{"formula": "LaFeCuAl5", "sg": "Imm2", "case": "+6.75% shear strain between [001] and [010]", "xc": "r2SCAN", "average nearest-neighbor distance ⟨dNN⟩ [Å]": 2.482, "shortest La–neighbor distance in the first coordination shell [Å]": 3.228, "maximum distance from La to its first-shell neighbors [Å]": 3.684}
{"formula": "Ti4O5", "sg": "I4/m", "case": "+2% biaxial strain in the (100) plane, other dimensions held", "xc": "r2SCAN", "average nearest-neighbor distance ⟨dNN⟩ [Å]": 2.054, "shortest O–neighbor distance in the first coordination shell [Å]": 2.018, "maximum distance from O to its first-shell neighbors [Å]": 2.149}
{"formula": "hexagonal Mg₂Ag₃Cd₃ intermetallic", "sg": "P-6m2", "case": "uniaxial [1-100] strain of +1.6%, laterally clamped", "xc": "r2SCAN", "average nearest-neighbor distance ⟨dNN⟩ [Å]": 2.967, "shortest Mg–neighbor distance in the first coordination shell [Å]": 2.957, "maximum distance from Mg to its first-shell neighbors [Å]": 3.064}
{"formula": "tetragonal magnesium cadmium mercury selenide MgCd₂Hg₂Se₅", "sg": "I-4m2", "case": "+1.6% (001) biaxial strain, out-of-plane dimension fixed", "xc": "HSE06", "average nearest-neighbor distance ⟨dNN⟩ [Å]": 2.670, "shortest Cd–neighbor distance in the first coordination shell [Å]": 2.688, "maximum distance from Cd to its first-shell neighbors [Å]": 2.692}
{"formula": "α-oxygen (O)", "case": "C2/c symmetry prior to optimization", "xc": "r2SCAN+D3(BJ)", "remark": "doubtful", "average nearest-neighbor distance ⟨dNN⟩ [Å]": 1.205, "lattice constant a [Å]": 4.175, "lattice parameter b [Å]": 5.348, "lattice parameter c [Å]": 3.389, "shortest distance between oxygen and a neighbouring atom [Å]": 1.205}
{"formula": "CoPd4In", "sg": "Cmmm", "case": "on the lattice of AuPd4In", "xc": "r2SCAN", "average nearest-neighbor distance ⟨dNN⟩ [Å]": 2.742, "average Co-site bond length (12 nearest neighbors) [Å]": 2.813}
{"formula": "hexagonal cesium titanium iodide CsTiI₃", "sg": "P6₃/mmc", "case": "+2% (10-10) biaxial strain, out-of-plane dimension fixed", "xc": "PBEsol", "average nearest-neighbor distance ⟨dNN⟩ [Å]": 3.076, "shortest Cs–neighbor distance in the first coordination shell [Å]": 4.004, "maximum distance from Cs to its first-shell neighbors [Å]": 4.180}
{"formula": "lithium niobate-type MgO₃Ti", "case": "+2% (0001) biaxial strain, out-of-plane dimension fixed", "xc": "HSE06", "average nearest-neighbor distance ⟨dNN⟩ [Å]": 1.898, "shortest O–neighbor distance in the first coordination shell [Å]": 1.849, "maximum distance from O to its first-shell neighbors [Å]": 2.169}